Simulation summary

[LDA] (100) SrS3 surface (P-421m), thickness t = 6.7 Å (remark: doubtful: it includes the strain energy of another functional's geometry): surface energy = 0.44 J/m²
[HSE06] InAu2Bi (Pm), neutral In vacancy, 24-atom cell: density of states within about 0.4 eV of the Fermi level = 0.361 states/eV per atom
[PBEsol] Ti2Zr3Mg (P4/mmm), neutral titanium-site vacancy, 24-atom supercell, referenced to the pure elements: defect formation energy = 2.10 eV
[PET-OMat-S (machine-learned potential)] ZnSc4 (I4/mmm): energy of formation = -0.12 eV per atom